Calculated properties

- Pca2_1 HfO2 (111) slab in vacuum (5 cation layers), polar axis: c, cell area: 45 Å², adsorbed H2O: 4 per face, H⁺ moved from positive to negative face: 1: r2SCAN+rVV10 (remark: not checked against measurements; the lowest empty level may be a vacuum state; some molecules are loosely bound and turn easily; sensitive to the arrangement of H; the k-mesh can miss a band edge) P+ surface electron affinity 1.49 eV, electron affinity of the negative polar surface 0.49 eV, calculated band gap (counting any surface states) 4.67 eV
- substitutional P at the Si site 3.8 Å below the Co/Si-terminated CoSi2(110) surface: rev-vdW-DF2 z(P) − z(top atoms of clean surface) -3.84 Å, P displacement from the ideal lattice site 0.04 Å, distance between P and the closest Co atom 2.21 Å, distance between P and the closest Si atom 2.68 Å, Bader charge of the phosphorus atom -0.26 e, max. host atom displacement 0.12 Å
- C2H4 adsorbed on bare α-quartz SiO2(0001) with siloxane-bridge termination, undissociated, 0.70 molecules/nm²: rev-vdW-DF2//r2SCAN+rVV10 (remark: not checked against measurements) Ead (negative values indicate attraction to the surface) -0.16 eV
- Ti3SiC2 (space group P63/mmc): r2SCAN meta-GGA unit-cell edge length a 3.067 Å, length of lattice vector c 17.680 Å [experiment: a = 3.066, c = 17.63 Å (powder X-ray diffraction)]
- reaction in which water breaks the Si-Cl bond of aqueous SiCl2(OH)-Cl, microsolvated by 3 additional waters, in pure water, associative channel: PBE0-D3(BJ)/SMD//B3LYP-D4 (remark: this method missed its lab check) Gibbs free energy barrier at 25 °C (largest rise from the reactants or any preceding minimum) 39.1 kJ/mol, log10(k_Eyring/s⁻¹) per bond at 25 °C in pure water 5.9
- gas-phase HNiPr2 fragmenting into (CH3)2CHNHCH(CH2)CH3 and atomic hydrogen, parent molecule: diisopropylamine: ωB97M-V//ωB97X-D3(BJ) (remark: not checked against measurements) bond cleavage energy at 0 K 4.31 eV
- bare tungsten(110), tetrakis(tert-butoxo)hafnium adsorbed on a full inhibitor layer of acetylacetone (enol) (bound by Hacac → C5H7O2* + ½ H2; 2.7 per nm²), less one molecule per cell,, lateral cell area: 1.48 nm²: optB88-vdW//r2SCAN+rVV10 (remark: not checked against measurements; its electronic state is in doubt) non-dissociative adsorption energy (negative if bound) -1.30 eV
- hydrogenated amorphous silicon carbonitride (SiCN:H) with 39% H (modelled as Si36N22C28H54), one HF molecule: r2SCAN on r2SCAN+rVV10 geometries (remark: not checked against measurements; the glass is a bond-switching model; for the intact gas, which may also react with the glass) insertion energy at the most favorable site (from the gas phase, negative when bound, median across 5 cells) -0.66 eV
- gas-phase dissociative ionization e⁻ + InMe2(Me-amd) → InMe2⁺ + Me-amd + 2 e⁻, Me-amd: N,N'-dimethylacetamidinato: B2GP-PLYP-D3(BJ)//ωB97X-D3(BJ) (remark: not checked against measurements) thermochemical reaction threshold ΔE(0 K) 9.57 eV
- interstitial H in amorphous InGaZnO4 of low density (5.24 g/cm³): HSE06 hybrid DFT (remark: a learned potential made the glass; not checked against measurements; the RPA puts such levels lower in energy; some of its traps are shallow in r2SCAN, and may ionise in a larger cell) σ of ε(+1/-1) over sites 0.23 eV, SD of the (+1/-1) CTL over sites, with any downhill hop taken in both charge states 0.21 eV
- reactant-complex minimum on the gas-phase potential energy surface for the oxidative addition Mo(CO)5 + HCl → MoHCl(CO)5, in the singlet electronic state: PW6B95-D3(BJ)//ωB97X-D3(BJ) (remark: not checked against measurements) ΔH_298 with respect to the isolated reactants -51.9 kJ/mol
- wz-GaN alloyed with As at an anion fraction of 8.33%, Ga48N44As4 supercell, zero stress: DFT (PBEsol) (remark: not checked against measurements) vL along c at constant D 7.58 km s⁻¹